bixbyite In2O3 (space group Ia-3, no. 206), nitrogen interstitial (N_i), net spin 0 μB at charge +3 and 1 μB at charge +2 by r2SCAN (remark: a lower electronic state was found; one vibration describes it poorly; such values missed their lab check) -> Huang Rhys factor (charge +3, from the geometry of charge +2) 29, effective phonon energy (charge +3, along the +3/+2 configuration coordinate) 34 meV, effective phonon energy (charge +2, along the +3/+2 configuration coordinate) 43 meV
quartz (SiO2) (space group P3221, no. 154), phosphorus–hydrogen defect pair (P_Si–H_i), net spin 1 μB at charge -1 and 0 μB at charge -2, in a metastable form at charge -2 by r2SCAN (remark: one charge is never the lowest (negative U); the pair isn't bound at some charges; one vibration describes it poorly; from an extrapolated curve; such values missed their lab check) -> Huang Rhys factor (charge -2, from the geometry of charge -1) 76
theta-Al2O3, aluminum monovacancy (V_Al), on the Al site with 4 O neighbours at a mean 1.77 Å, net spin 2 μB at charge +1 and 3 μB at charge 0 by DD-r2SCAN (remark: the spin is unsure; one vibration describes it poorly; from an extrapolated curve; such values missed their lab check) -> Huang Rhys factor (charge 0, from the geometry of charge +1) 150
wurtzite GaN, vacancy–fluorine defect pair (V_Ga–F_i), net spin 0 μB at charge -2 and 1 μB at charge -3 by DD-r2SCAN (remark: a lower electronic state was found; one charge is never the lowest (negative U); one vibration describes it poorly; from an extrapolated curve; such values missed their lab check) -> Huang Rhys factor (charge -3, from the geometry of charge -2) 130
monoclinic ZrO2 (space group P21/c), Ag on Zr's site, net spin 0 μB at charge +1 and 1 μB at charge 0 by HISS (remark: the same atoms are lower as another defect; the spin is unsure; one charge is never the lowest (negative U); one vibration describes it poorly; from an extrapolated curve; such values missed their lab check) -> Huang Rhys factor (charge +1, from the geometry of charge 0) 46
diamond-cubic Ge, nitrogen–oxygen defect pair (N_Ge–O_i), net spin 0 μB at charge +1 and 1 μB at charge 0 by HISS (remark: one vibration describes it poorly; such values missed their lab check) -> Huang Rhys factor (charge +1, from the geometry of charge 0) 19, effective phonon energy (charge +1, along the +1/0 configuration coordinate) 20 meV, Huang Rhys factor (charge 0, from the geometry of charge +1) 33, effective phonon energy (charge 0, along the +1/0 configuration coordinate) 13 meV
β-Ga2O3, hydrogen–oxygen defect pair (H_i–O_i), net spin 0 μB at charge +1 and 1 μB at charge 0 by r2SCAN (remark: a lower electronic state was found; one charge is never the lowest (negative U); one vibration describes it poorly; from an extrapolated curve; such values missed their lab check) -> Huang Rhys factor (charge 0, from the geometry of charge +1) 110
ordered Hf0.5Zr0.5O2 (space group Pc, no. 7), vacancy–hydrogen defect pair (V_O–H_i), on the O site with 2 Hf + 2 Zr neighbours at a mean 2.19 Å, net spin 1 μB at charge 0 and 0 μB at charge -1, in a metastable form at charge 0 by HSE06 (remark: one charge is never the lowest (negative U); one vibration describes it poorly; such values missed their lab check) -> Huang Rhys factor (charge 0, from the geometry of charge -1) 26, effective phonon energy (charge 0, along the 0/-1 configuration coordinate) 35 meV, Huang Rhys factor (charge -1, from the geometry of charge 0) 22, effective phonon energy (charge -1, along the 0/-1 configuration coordinate) 34 meV
4H-SiC (space group P63mc), Mg on Si's site next to interstitial F, on the quasi-cubic site of Si, net spin 1 μB at charge 0 and 0 μB at charge -1 by DD-r2SCAN (remark: one vibration describes it poorly; such values missed their lab check) -> Huang Rhys factor (charge 0, from the geometry of charge -1) 13, effective phonon energy (charge 0, along the 0/-1 configuration coordinate) 31 meV, Huang Rhys factor (charge -1, from the geometry of charge 0) 17, effective phonon energy (charge -1, along the 0/-1 configuration coordinate) 26 meV, emission width at 0 K (electron capture at charge 0) 0.32 eV
zinc-blende Si0.5Ge0.5, phosphorus–vacancy defect pair (P_Ge–V_Ge), an ordered alloy, net spin 1 μB at charge 0 and 0 μB at charge -1 by DD-r2SCAN (remark: the same atoms are lower as another defect; it has rearranged away from the named sites; a lower electronic state was found; one vibration describes it poorly; from an extrapolated curve; such values missed their lab check) -> Huang Rhys factor (charge 0, from the geometry of charge -1) 24
ZnTe (space group F-43m, no. 216), hydrogen interstitial (H_i), net spin 1 μB at charge 0 and 0 μB at charge -1 by DD-r2SCAN (remark: one charge is never the lowest (negative U); one vibration describes it poorly; from an extrapolated curve; such values missed their lab check) -> Huang Rhys factor (charge 0, from the geometry of charge -1) 59
monoclinic HfO2, fluorine–indium defect pair (F_O–In_Hf), on the O site with 3 Hf neighbours at a mean 2.08 Å, net spin 1 μB at charge -1 and 0 μB at charge -2 by HSE06 (remark: one charge is never the lowest (negative U); it has rearranged away from the named sites; one vibration describes it poorly; such values missed their lab check) -> Huang Rhys factor (charge -1, from the geometry of charge -2) 94, effective phonon energy (charge -1, along the -1/-2 configuration coordinate) 22 meV, effective phonon energy (charge -2, along the -1/-2 configuration coordinate) 24 meV
wurtzite ZnO, iridium incorporated on the zinc sublattice (Ir_Zn), net spin 2 μB at charge +1 and 3 μB at charge 0 by HSE06 (remark: a lower electronic state was found; one vibration describes it poorly; such values missed their lab check) -> Huang Rhys factor (charge +1, from the geometry of charge 0) 40, effective phonon energy (charge +1, along the +1/0 configuration coordinate) 35 meV, effective phonon energy (charge 0, along the +1/0 configuration coordinate) 32 meV, emission width at 0 K (hole capture at charge 0) 0.31 eV
hexagonal La2O3 (space group P-3m1, no. 164), tin incorporated on the lanthanum sublattice (Sn_La), net spin 0 μB at charge -1 and 1 μB at charge -2, in a metastable form at charge -1 by HISS (remark: one charge is never the lowest (negative U); one vibration describes it poorly; from an extrapolated curve; such values missed their lab check) -> Huang Rhys factor (charge -2, from the geometry of charge -1) 92
zinc-blende ZnSe (space group F-43m, no. 216), selenium monovacancy (V_Se), net spin 1 μB at charge +1 and 0 μB at charge 0 by DD-r2SCAN (remark: one charge is never the lowest (negative U); one vibration describes it poorly; from an extrapolated curve; such values missed their lab check) -> Huang Rhys factor (charge +1, from the geometry of charge 0) 160
sphalerite-type CdTe, tellurium monovacancy (V_Te), net spin 1 μB at charge +1 and 0 μB at charge 0 by DD-r2SCAN (remark: one charge is never the lowest (negative U); one vibration describes it poorly; such values missed their lab check) -> Huang Rhys factor (charge +1, from the geometry of charge 0) 120, effective phonon energy (charge +1, along the +1/0 configuration coordinate) 5 meV, Huang Rhys factor (charge 0, from the geometry of charge +1) 91, effective phonon energy (charge 0, along the +1/0 configuration coordinate) 14 meV